At the r2SCAN level, tellurium on a copper site at a coherent twin boundary (CTB) on (111) in cubic Cu (Fm3̄m) (remark: this method missed its lab check) shows a change in fault energy per 1% of sites, estimated for a dilute random solid solution of -6.5 mJ/m².